Formula, Symmetry, Case, Functional, Isotropic ¹³C hyperfine coupling a [MHz], Axial ¹³C hyperfine coupling b (A∥ = a + 2b) [MHz], Net spin on the atom (in its Voronoi cell) [electrons]
3C-carborundum, "F-43m, no. 216", "zinc replacing silicon, 3C polytype, charge -1, spin 1/2, about C3v symmetry, nucleus: C with 4 Si at 1.88 to 1.90 Å, 2.93 Å from the atom with the most spin, mean of 3 alike", DD-PBE0 on HSE06 geometries, 12.2, 5.05, 0.046